crystal	symmetry	system	functional	remark	result
orthorhombic InGaTe5	#36	-	HSE06+D3	-	mixing energy relative to Ga2Te5 and In2Te5 in the Cmc21 structure 3.206 meV atom⁻¹
orthorhombic Hf2O	#58	-	r2SCAN	-	bulk elastic modulus 182 GPa
triclinic Y2Ag2S2TeSe	#1	-	LDA	doubtful: it includes the strain energy of another functional's geometry	formation energy per atom -1.23 eV atom⁻¹
tetragonal Ti3IrRh2	#123	substitutional vanadium impurity at the titanium site (next to 8 Rh and 4 Ti), on 1 of 12 sublattice sites	HSE06	doubtful	total spin moment m_s of the cell 3.406 Bohr magnetons
orthorhombic Y3AsS2	#71	neutral V_S, 30-atom simulation cell	r2SCAN	-	mean outward NN displacement Δr around the defect 0.032 Å; max. displacement of host atoms 0.049 Å
alpha-Co	P63/mmc, No. 194	substitutional sodium impurity, 1 in 36	PBEsol	-	substitutional energy 3.38 eV
PdCuIn4	I422	(100) surface, 6.6 Å film	HSE06	-	theoretical band-gap energy 0.00 eV
tetragonal Na2MgSnSe4	#82	(100)-oriented surface, film thickness 6.9 Å	mTASK	-	electron affinity 2.98 eV
monoclinic SrBi2O4	#12	Pd_Bi (site 2 of 2), with 12.5% palladium	r²SCAN+rVV10	-	total spin moment m_s of the cell 1 Bohr magnetons; largest atomic spin magnetic moment 0.396 Bohr magnetons
tetragonal Ta2WB2	#127	(100)-oriented surface, film thickness 12.1 Å	HSE06	doubtful: it includes the strain energy of another functional's geometry	surface energy σ 4.13 J m-2
MgYAl	P-62m	(10-10) surface, 19.0 Å film	PBEsol	-	surface energy σ 1.44 J m-2
tetragonal K3OBr	#127	(100)-oriented surface, film thickness 10.9 Å	PBEsol	-	ionization potential (IP) 1.68 eV
rhombohedral La2Zr3Zn2	#160	(11-20)-oriented surface, film thickness 12.7 Å	r2SCAN	-	WF 3.38 eV
monoclinic K2SCl6	#12	-	PET-OMAD-S (machine-learned potential)	without LO-TO splitting	ω_max(Γ) 362 1/cm
orthorhombic BaMgF4	#36	-	r2SCAN	-	formation energy per atom -4.02 eV atom⁻¹
orthorhombic InB3P2As2	#38	neutral P_As, 72-atom cell, μ_i = μ_i(pure element)	LDA	doubtful: it includes the strain energy of another functional's geometry	ΔE_f -0.49 eV